{"formula": "the gas-phase dissociative ionization e⁻ + HfCp(NMe2)3 → HfCp(NMe2)2 + NMe2⁺ + 2 e⁻", "xc": "B2GP-PLYP-D3(BJ)//ωB97X-D3(BJ)", "remark": "not checked against measurements; a ground state's spin is unsure; the ion is taken intact, though it has a lower isomer", "thermodynamic threshold energy at 0 K [eV]": 12.80}
{"formula": "Ni at the Ir/TiN coincidence phase boundary with (111) planes facing each other and Ti-terminated TiN", "case": "most energetically favourable site, 1 impurity atom per 1.02 nm², cell matching 16:13, misorientation 13.9°, strain on TiN 0.8%/0.8%", "xc": "r2SCAN", "remark": "an idealized interface, with no sites tried inside the TiN", "r_min(Ni–Ir) measured from the solute [Å]": 2.62, "Bader charge of solute Ni [e]": 0.33, "Hirshfeld magnetic moment on the Ni solute atom [Bohr magnetons]": 0.00, "Voronoi volume of the Ni solute [Å3]": 13.7}
{"formula": "CHCHCHCHCCH/Mo(111) adsorption system", "xc": "r²SCAN+rVV10//rev-vdW-DF2", "remark": "the same calculation in rev-vdW-DF2 missed its lab check", "reaction energy of formation from gaseous CH4 and gaseous H2 [eV]": 5.16}
{"formula": "rhombohedral aluminum fluoride", "case": "point defect H_F", "xc": "HSE06", "remark": "the host's gap may be too narrow", "(0/+2) level relative to the valence band maximum [eV]": 4.47, "(0/+2) level's depth below the conduction band minimum [eV]": 6.07}
{"formula": "4H-silicon carbide", "sg": "P6_3mc", "case": "point defect B_i, 4H polytype, +1 charge state, defect concentration 1×10²⁰ cm⁻³, free-carrier scattering neglected, directionally averaged", "xc": "HSE06 (partly with r²SCAN force constants) + T-matrix and Boltzmann transport", "remark": "the same calculation in r2SCAN missed its lab check on dopants that give free carriers; the defect's scattering is probably a little low; from a small supercell, whose images affect the defect strongly", "300 K lattice thermal conductivity with phonon MFPs boundary-limited to 20 nm [W m-1 K-1]": 25.8, "300 K lattice thermal conductivity with phonon MFPs boundary-limited to 100 nm [W m-1 K-1]": 58.7, "300 K lattice thermal conductivity with phonon MFPs boundary-limited to 1000 nm [W m-1 K-1]": 129}
{"formula": "methylated amorphous SiO2 as a model for SiOCH, with 2.8 Si–CH3 nm⁻² and 1.4 OH nm⁻²", "case": "reaction O-H* + Ta(NtBu)(NMe2)3 → O-Ta(NHtBu)(NMe2)3* (Ta(NtBu)(NMe2)3 = (tert-butylimido)tris(dimethylamido)tantalum), surface cell area 1.45 nm², p = 10 Pa", "xc": "transition-state theory on HSE06-D3(BJ)//r²SCAN+rVV10", "remark": "r2SCAN+rVV10 missed its lab check on sticking probabilities; one patch of a glass that a learned potential made; the product can fall back, so it assumes a further step that takes 1 s; the slab may have a lower form; with estimated vibrations", "log10 of the site-normalized net reaction rate in s⁻¹ at 150 °C, with competing channels neglected": 3.4, "log10 of the site-normalized net reaction rate in s⁻¹ at 250 °C, with competing channels neglected": 0.4, "log10 of the site-normalized net reaction rate in s⁻¹ at 350 °C, with competing channels neglected": -2.5, "log10 of the site-normalized net reaction rate in s⁻¹ at 450 °C, with competing channels neglected": -4.7}
{"formula": "tetragonal polymorph of HfO2 (P42/nmc)", "case": "polar-phase (101) in-plane lattice, ε∥ = -2%, this phase in its lowest-energy epitaxial orientation", "xc": "r2SCAN", "remark": "not checked against measurements", "mean optical dielectric constant": 4.73}
{"formula": "the reaction COOH* → CO* + OH* on Ni/Si-terminated NiSi(010) (axes b < a < c)", "xc": "rev-vdW-DF2", "remark": "the saddle is mainly another motion than the bond's breaking", "TS C···O distance (bond cleavage) [Å]": 1.42, "transition-state imaginary-mode wavenumber with immobile slab atoms, sign dropped [cm⁻¹]": 74, "q_ads(TS), net Bader charge [e]": -0.77, "zero-point vibrational energy correction to the forward reaction barrier [eV]": -0.04}
{"formula": "organosilica glass (SiCOH) with Si:CH3 = 3:2 (model composition Si27C18O45H54)", "case": "reaction Si-CH3 + H2 → Si-H + CH4 of one molecule with one Si-CH3 bond, at one 1.84 Å bond picked for a low product, with the attacked Si bonded to 3 O and 1 C, and the leaving C to 3 H and 1 Si at angles of 107°, 112° and 113° to the bond, in the product", "xc": "r²SCAN+rVV10", "remark": "the glass is a bond-switching model", "atoms-in-molecules (AIM) charge on the Si undergoing attack [e]": 3.13, "Bader charge of the molecule's attacking hydrogen [e]": -0.67}
{"formula": "planar-constrained hexagonal h-AlN with 8.33% of the cations replaced by B", "case": "Al44B4N48 SQS supercell, one configuration, coherent with wurtzite (0001) at +3% biaxial strain", "xc": "r²SCAN+rVV10", "ECN(Al)": 4.0, "average bond length of Al [Å]": 1.887, "ECN(B)": 3.0, "average bond length of B [Å]": 1.530, "ECN(N)": 3.4, "average bond length of N [Å]": 1.808}
{"formula": "self-trapped holes (peroxide, charge state +2) in amorphous Ga-Zn-O (Ga:Zn = 1:1)", "case": "located within a few Å of an O atom contributing to the VBM, whose bonds to Zn were originally 1.84, 1.85 and 1.94 Å long", "xc": "r2SCAN", "remark": "a learned potential made the glass; not checked against measurements, and a related check on crystals missed; one site in one model; the holes would rather be in the valence band", "(0/+2) level's depth below the conduction band minimum [eV]": 2.18, "(0/+2) level relative to the valence band maximum [eV]": -0.48}
{"formula": "the reaction MoCp2* → Mo(Cp)* + (Cp)* on Si-terminated tetragonal MoSi2(112)", "xc": "RPBE//rev-vdW-DF2", "remark": "the saddle is mainly another motion than the bond's breaking", "activation energy (Ea) relative to the adsorbed reactant state [eV]": 0.25}